formula & symmetry & theory & bulk modulus [GPa] \\
\hline
ordered MgSe$_{0.75}$S$_{0.25}$ & #160 & PET-MAD-S 1.6 (machine-learned potential) & 36 \\
TaTiNb5V5 & P2/m & PET-OMAD-S (machine-learned potential) & 150 \\